| formula | system | functional | remark | interatomic potential energy U(r) at r = 3.5 Å [eV] |
|---|---|---|---|---|
| Rb + Rb system (two neutral atoms in free space) | ΔE = E_pair − ΣE_atom, lowest electronic state identified | scalar-relativistic CCSD(T) | not checked against measurements | -0.270 |